DFT results

| Compound | Space group | Case | Theory | Remark | Result |
|---|---|---|---|---|---|
| Ca2AuSb | P4/mmm | - | PBEsol | - | Debye temperature derived from elastic moduli 206.9 K |
| In₃P₂Sb | I4̄m2 | - | r²SCAN | - | cell volume per atom 28.6 Å³ per atom |
| InPd₃ | Pm3̄m | - | rev-vdW-DF2 | - | minimum optical phonon frequency ω_min at the Γ point (imaginary modes negative) 120.4 1/cm |
| NaSr2InI2Br4 | P1 | - | BEEF-vdW | - | computed band gap Eg 3.47 eV |
| FrAg3S2 | P-3m1 | - | PBEsol | - | compression modulus 13 GPa |
| C₃CaMg | Pmn2₁ | - | PBEsol+D3(BJ) | doubtful: it includes the strain energy of another functional's geometry | ΔH_mix relative to Mg₂C₃ (Pnnm) and Ca₂C₃ (Pnnm) 18.19 meV atom⁻¹ |
| NaLiAu2F8 | C2/m | +3.6% biaxial strain in the (001) plane | SevenNet-0 (machine-learned potential) | without LO-TO splitting | highest phonon wavenumber at q = 0 (without LO–TO splitting) 546 1/cm |
| Rb3K3Hg3Te2Se | Imm2 | at 2 GPa | r²SCAN+SOC | - | computed band gap Eg 1.96 eV |
| AgMo₂O₈Sc | I4̄m2 | at 7.5 GPa | r²SCAN | doubtful | static k value 13.1 |
| Mg₃O₅Zn₂ | R3̄m | at 6 GPa | PBEsol | - | minimum optical phonon frequency ω_min at the Γ point (imaginary modes negative) 99.52 1/cm; isotropic average of the lattice thermal conductivity tensor at 300 K 12.74 W/m-K; κ_lat ⊥ c at 300 K 14.87 W/m-K; κph ∥ c at 300 K 8.496 W/m-K; lattice thermal conductivity (κxx + κyy + κzz)/3 at 300 K with one isotope per element 13.18 W/m-K |
| AuGaS₂ | I4̄2d | on the lattice of AgGaS2 | HSE06 | - | mean NN distance 2.370 Å; average distance from the Au site to its 4 nearest neighbors 2.546 Å |
| Ge3Si3C2 | Pmm2 | at 3 GPa | HSE06 | without LO-TO splitting | highest phonon wavenumber at q = 0 (without LO–TO splitting) 671 1/cm |
| InAl5AsSb5 | P3m1 | +3% biaxial strain in the (11-20) plane | r²SCAN | - | computed band gap Eg 0.49 eV |
| AlCoLiV | F4̄3m | - | r²SCAN | - | minimum optical phonon frequency ω_min at the Γ point (imaginary modes negative) 242.3 1/cm |
| BiNaO₂ | C2/c | - | PBEsol | - | computed smallest direct gap 0.992 eV |
| alpha-Pt₂Si | - | +1.2% biaxial strain in the (100) plane | HSE12 | - | mean density of states in a window of roughly ±0.2 eV centred on EF 0.190 states/eV per atom; average vF 13.60 10⁵ m/s; elastic strain energy 4.401 meV atom⁻¹; average in-plane normal stress (+ tensile, − compressive) 3.318 GPa |
| CsO₈RbSrTe₂ | R3m | - | HISS | - | computed smallest direct gap 5.631 eV |
| GeRu | R3̄m | - | PBEsol | - | enthalpy of formation 0.15 eV atom⁻¹ |
| ScTaO4 | I-4m2 | - | LDA | - | elastic constant C13 131.2 GPa; elastic constant C33 187.6 GPa; elastic constant C44 26.08 GPa; polycrystalline Poisson's ratio ν (Hill average) 0.371; longitudinal wave velocity of the polycrystalline aggregate 6.363 km/s; aggregate shear-wave velocity VS 2.881 km/s |
| AuBiKRb | Ama2 | - | r²SCAN+D3(BJ)-ATM | - | electron effective mass 0.29 mₑ |
| B2NP | Pmc21 | +1.2% biaxial strain in the (001) plane | r²SCAN | without LO-TO splitting | highest phonon wavenumber at q = 0 (without LO–TO splitting) 936 1/cm |
| TiSnO4 | I-4m2 | +1.5% biaxial strain in the (001) plane | r²SCAN | - | length of lattice vector a 3.919 Å; unit cell dimension c 10.03 Å; mass per unit volume 4.974 g cm⁻³; mean NN distance 1.995 Å; shortest Sn–neighbor distance in the first coordination shell 2.029 Å; distance from tin to the furthest atom in its first coordination sphere 2.099 Å |
| YSc3In2N6 | P3m1 | +4.5% biaxial strain in the (10-10) plane | r²SCAN | - | computed band gap Eg 0.73 eV |
| InTiZr₄ | P4/mmm | - | LDA | without LO-TO splitting | highest phonon wavenumber at q = 0 (without LO–TO splitting) 230 1/cm |
| C₂F₆O₆Se₂Zn | R3̄ | - | HSE06+D3(BJ) | - | compression modulus 13 GPa |
| PtSb₂Zr₆ | P6̄2m | - | HSE06 | - | cell volume per atom 21.8 Å³ per atom |
| Li4AgCl5 | R3m | -1% uniaxial strain along [1-100] | PBEsol | - | computed band gap Eg 2.66 eV |
| Cu₆PdPt | P4/mmm | - | r²SCAN | - | enthalpy of formation -0.13 eV atom⁻¹ |
| Mn3FeCo2Ni2 | C222 | - | PBEsol | doubtful | compression modulus 194 GPa |
| SrZn2GaGe | Imm2 | - | r²SCAN | - | enthalpy of formation -0.42 eV atom⁻¹ |
| Be₃Te₄Zn | P4̄3m | - | GFN1-xTB (tight binding) | without LO-TO splitting | highest phonon wavenumber at q = 0 (without LO–TO splitting) 621 1/cm |
| GeO₄Zr | Cmmm | -1.5% biaxial strain in the (010) plane | r²SCAN | - | elastic strain energy 11.70 meV atom⁻¹; average in-plane normal stress (+ tensile, − compressive) -11.09 GPa |